Computed values

[DFT-r2SCAN] Ru2CuBr6 (Cm) (remark: the magnetic order is undecided): net magnetization = 0.1 μ_B/atom
[DFT-HSE06] Cu2Ga4N2H6Se7 (Imm2): calculated min. direct gap = 0.10 eV
[DFT-r2SCAN] NiHfB2O6 (R-3): largest local moment = 1.69 μB, magnetisation μ_0M = 0.00 T, FM stabilisation energy against the most favourable competing order = -2 meV per magnetic atom
[DFT-HSE06] SnZrSr2Si2O10 (P-1): mean atomic volume = 13 A^3/atom
[DFT-r2SCAN] Fe3CuSr4O12 (Im-3m): largest local moment = 2.80 μB, magnetisation μ_0M = 0.49 T, absolute DOS spin polarization at E_F = 9 %, FM stabilisation energy against the most favourable competing order = 33 meV per magnetic atom
[DFT-HSE06] YSF (P213): calculated band gap E_g = 5.1 eV
[DFT-r2SCAN] Al2TiGe (I4/mmm): modulus of elasticity in shear = 81 GPa, elastic modulus = 199 GPa
[HSE06+D3] Zn9O9HF (P21): formation energy from the elements = -1.6 eV per atom
[DFT-HSE06] AlBiO3 (Pcca): calculated min. direct gap = 3.56 eV, ρ_calc = 7.05 g/cc, decomposition energy ΔE_d (compound minus competing phases) = 49 meV atom⁻¹; vs expt.: AlBiO3 (perovskite, R3c): density 8.201 g/cm³ (from unit-cell volume)
[DFT-HSE06] Ti6Hf17BiO48 (Cm): calculated band gap E_g = 1.2 eV
[DFT-r2SCAN] RuAlLa2O6(010) slab (P21/c): work function = 4.3 eV
[DFT-r2SCAN] LiGdHg16Be2Se20 (P-4), (101) surface: surface energy per unit area = 0.2 J m-2
[DFT-r2SCAN] BiSnNi5 (Cmcm): mean atomic volume = 15 A^3/atom
[r2SCAN+rVV10] WNa5SbSe8 (C2): net magnetization = 0.0 μ_B/atom
[r2SCAN (on a learned potential's structures, which DFT didn't relax again where its forces were small, with any size correction from that potential's own relaxations)] cubic SrTiO3 (Pm-3m): migration barrier E_m for 3D O diffusion by the vacancy mechanism = 0.53 eV
[DFT-r2SCAN] Hf10Ge4Si8SbTe (Pmmn): elongation of the equilibrium morphology = 1, flatness of the minimum-surface-energy crystal shape = 23.88, percentage of total facet area from the dominant form in the equilibrium morphology = 92 %, sphericity of the equilibrium crystal shape = 0.27